DFT results

Compound, System, Functional, Remark, Thermochemical threshold energy at 0 K [eV]
NbO₂ + Cl⁺ + 2e⁻ channel in the electron ionization of gas-phase NbO₂Cl, -, r2SCAN-D4//ωB97X-D3(BJ), not checked against measurements, 17.75
gas-phase dissociative ionization e⁻ + WMe → W + CH3⁺ + 2 e⁻, -, CCSD(T)//ωB97X-D3(BJ), not checked against measurements; a ground state's spin is unsure, 12.40
gas-phase dissociative ionization e⁻ + BCl2(dmae) → BCl2 + dmae⁺ (rearranged) + 2 e⁻, dmae: 2-dimethylaminoethoxo, PBE0-D3(BJ)//ωB97X-D3(BJ), not checked against measurements, 11.10
the gas-phase dissociative electron attachment e⁻ + MnCl(CO)4 → Mn(CO)4 + Cl⁻, -, PBE0-D3(BJ)//ωB97X-D3(BJ), not checked against measurements; a ground state's spin is unsure, 0.18
gas-phase ion-pair dissociation e⁻ + ReO₃Cl → ReO₃⁺ + Cl⁻ + e⁻, -, B2GP-PLYP-D3(BJ)//ωB97X-D3(BJ), not checked against measurements, 11.06
gas-phase dissociative ionization e⁻ + MgCl(OSiMe3) → MgCl⁺ + OSiMe3 + 2 e⁻, -, r2SCAN-D4//ωB97X-D3(BJ), not checked against measurements, 12.47
gas-phase ion-pair formation e⁻ + Mo(NtBu)F → MoF⁻ + NtBu⁺ (rearranged) + e⁻, -, PBE0-D3(BJ)//ωB97X-D3(BJ), not checked against measurements; a ground state's spin is unsure, 9.95
dissociative electron capture by gaseous TiOI to give TiO + I⁻, -, r2SCAN-D4//ωB97X-D3(BJ), not checked against measurements, 0.21
the gas-phase dissociative electron attachment e⁻ + WOBr → WO + Br⁻, -, CCSD(T)//ωB97X-D3(BJ), not checked against measurements; some of this molecule's thresholds have a large triples correction; a ground state's spin is unsure, 0.46
the gas-phase dissociative ionization e⁻ + AlH3(thf) → AlH3⁺ + THF + 2 e⁻, thf: tetrahydrofuran, CCSD(T)//ωB97X-D3(BJ), not checked against measurements, 11.55
dissociative electron capture by gaseous SeI₃ to give SeI₂ + I⁻, -, ωB97M-V//ωB97X-D3(BJ), not checked against measurements, -2.77
the gas-phase ion-pair formation e⁻ + In(tBu)3 → In(tBu)2⁻ + tBu⁺ + e⁻, -, ωB97M-V//ωB97X-D3(BJ), not checked against measurements, 7.30